DFT results

Crystal & System & Method & Remark & Result \\
\hline
an O vacancy with added F near the interface of amorphous HfO2 on amorphous SiO2 & 5.5 Å into the amorphous HfO2 from interface 1 & r2SCAN meta-GGA & one site in one model; a lower structure may be missing; not checked against measurements & reaction energy of passivation with F$_{2}$ as the atomic reservoir, E$_{F}$ at midgap of amorphous HfO$_{2}$ (negative if exothermic) -5.52 eV; defect passivation energy using HF precursor, 1/2 H$_{2}$ released, mid-gap Fermi level of amorphous HfO$_{2}$ (negative = energy released) -2.70 eV \\
W on Ga's site with added F near the interface of amorphous HfO2 on amorphous InGaZnO4 & 6.1 Å into the amorphous InGaZnO4 from interface 1 & HSE06 hybrid DFT & one site in one model; includes a wider rearrangement of the stack; an unsure charge correction; not checked against measurements & reaction energy of passivation with F$_{2}$ as the atomic reservoir, E$_{F}$ at midgap of amorphous InGaZnO$_{4}$ (negative if exothermic) -1.41 eV; defect passivation energy using HF precursor, 1/2 H$_{2}$ released, mid-gap Fermi level of amorphous InGaZnO$_{4}$ (negative = energy released) 1.49 eV \\
an O vacancy with added F near the interface of amorphous Al2O3 on amorphous SiO2 & 0.5 Å into the amorphous Al2O3 from interface 2 & HSE06 hybrid DFT & one site in one model; includes a wider rearrangement of the stack; a lower structure may be missing; not checked against measurements & reaction energy of passivation with F$_{2}$ as the atomic reservoir, E$_{F}$ at midgap of amorphous Al$_{2}$O$_{3}$ (negative if exothermic) -5.27 eV; defect passivation energy using HF precursor, 1/2 H$_{2}$ released, mid-gap Fermi level of amorphous Al$_{2}$O$_{3}$ (negative = energy released) -2.37 eV \\
an O vacancy with added F near the interface of HfO2 on Si(001) & 6.5 Å into the amorphous HfO2 from interface 1, the upper (001) face of Si against HfO2 & r2SCAN meta-GGA & one site in one model; a lower structure may be missing; not checked against measurements & ΔE$_{pass}$ (molecular F$_{2}$ reference, E$_{F}$ at Si midgap, negative if exothermic) -5.83 eV; HF passivation energy E$_{pass}$ with 1/2 H$_{2}$ evolved (E$_{F}$ = E$_{v}$ + E$_{g}$/2 of Si, exothermic if negative) -3.01 eV \\
a Si dangling bond (backed by two Si and one O) with added F near the interface of Hf0.5Zr0.5O2/SiO2 on Si(001) & 0.5 Å into the Si from interface 4, the lower (001) face of Si against SiO2 & HSE06 hybrid DFT & one site in one model; the site was built around H, so may be tight; a lower structure may be missing; not checked against measurements & ΔE$_{pass}$ (molecular F$_{2}$ reference, E$_{F}$ at Si midgap, negative if exothermic) -5.45 eV; HF passivation energy E$_{pass}$ with 1/2 H$_{2}$ evolved (E$_{F}$ = E$_{v}$ + E$_{g}$/2 of Si, exothermic if negative) -2.54 eV \\
an O vacancy with added 2 F near the interface of amorphous HfO2 on monolayer WS2 & 1.1 Å into the amorphous HfO2 from interface 1 & HSE06+D3(BJ) & one site in one model; the defect moves or rebonds away from this site; a lower structure may be missing; not checked against measurements & passivation reaction energy (exothermic negative), exchanging atoms with F$_{2}$ gas molecules, Fermi level at mid-gap of monolayer WS$_{2}$ -6.99 eV; passivation reaction energy (negative if exothermic) from 2 HF, releasing H2 (Fermi level at mid-gap of monolayer WS2) -1.18 eV \\
Si dangling bond (backed by three O) with added F near the interface of nitrided SiO2 on Si0.75Ge0.25(110) strained to Si & a-SiO$_{2}$ side of interface 1, d = 6.1 Å & r2SCAN meta-GGA & one site in one model; the site was built around H, so may be tight; a lower structure may be missing; not checked against measurements & ΔE(passivation) with F$_{2}$ molecules as the source or sink of atoms, for ε$_{F}$ at midgap in Si$_{0.75}$Ge$_{0.25}$ (negative values exothermic) -6.19 eV; energy of passivation by HF with release of 1/2 H$_{2}$ (exothermic if negative), Fermi level at mid-gap of Si$_{0.75}$Ge$_{0.25}$ -3.37 eV \\
(V_O + F) near the interface of β-Ga$_{2}$O$_{3}$(-201) with overlying amorphous SiO$_{2}$ & distance into β-Ga$_{2}$O$_{3}$ from interface 1: 1.0 Å & r2SCAN meta-GGA & one site in one model; not checked against measurements & passivation reaction energy (negative if exothermic) exchanging atoms with F2 molecules (Fermi level at mid-gap of β-Ga2O3) -5.41 eV; passivation reaction energy (negative if exothermic) from HF, releasing 1/2 H2 (Fermi level at mid-gap of β-Ga2O3) -2.59 eV \\
N_O with added F near the a-HfO$_{2}$/a-In$_{2}$O$_{3}$ interface & a-In$_{2}$O$_{3}$ side of interface 1, d = 0.6 Å & HSE06 hybrid DFT & one site in one model; includes a wider rearrangement of the stack; an unsure charge correction; the defect moves or rebonds away from this site; its depth differs with its charge; not checked against measurements & reaction energy of passivation with F$_{2}$ as the atomic reservoir, E$_{F}$ at midgap of amorphous In$_{2}$O$_{3}$ (negative if exothermic) -2.32 eV; defect passivation energy using HF precursor, 1/2 H$_{2}$ released, mid-gap Fermi level of amorphous In$_{2}$O$_{3}$ (negative = energy released) 0.59 eV \\
C_O with added F near the a-SiO$_{2}$/a-InGaZnO$_{4}$ interface & a-InGaZnO$_{4}$ side of interface 1, d = 4.0 Å & HISS & one site in one model; includes a wider rearrangement of the stack; an unsure charge correction; not checked against measurements & reaction energy of passivation with F$_{2}$ as the atomic reservoir, E$_{F}$ at midgap of amorphous InGaZnO$_{4}$ (negative if exothermic) -2.48 eV; defect passivation energy using HF precursor, 1/2 H$_{2}$ released, mid-gap Fermi level of amorphous InGaZnO$_{4}$ (negative = energy released) 0.56 eV \\
O-deficient site (V_O) with added F close to the a-La$_{2}$O$_{3}$/a-SiO$_{2}$ interface & a-La$_{2}$O$_{3}$ side of interface 1, d = 2.4 Å & HSE06 hybrid DFT & one site in one model; a lower structure may be missing; not checked against measurements & reaction energy of passivation with F$_{2}$ as the atomic reservoir, E$_{F}$ at midgap of amorphous La$_{2}$O$_{3}$ (negative if exothermic) -5.28 eV; defect passivation energy using HF precursor, 1/2 H$_{2}$ released, mid-gap Fermi level of amorphous La$_{2}$O$_{3}$ (negative = energy released) -2.37 eV \\
an S vacancy with added F near the interface of amorphous HfO2 on monolayer MoS2 & 1.5 Å into the monolayer MoS2 from interface 1 & HISS & one site in one model; not checked against measurements & passivation reaction energy (exothermic negative), exchanging atoms with F$_{2}$ gas molecules, Fermi level at mid-gap of monolayer MoS$_{2}$ -3.90 eV; passivation reaction energy (negative if exothermic) from HF, releasing 1/2 H2 (Fermi level at mid-gap of monolayer MoS2) -0.86 eV \\
As dangling bond (backed by two Ga) with added F near the interface of Al2O3 on As-terminated GaAs(001) & 0.7 Å below the upper Al$_{2}$O$_{3}$/As-terminated GaAs(001) interface (interface 1), in the GaAs & HISS & one site in one model; the site was built around H, so may be tight; a lower structure may be missing; the passivant doesn't stay bonded at the defect; the defect moves or rebonds away from this site; not checked against measurements & ΔE(passivation) with F$_{2}$ molecules as the source or sink of atoms, for ε$_{F}$ at midgap in GaAs (negative values exothermic) -4.95 eV; energy of passivation by HF with release of 1/2 H$_{2}$ (exothermic if negative), Fermi level at mid-gap of GaAs -1.91 eV \\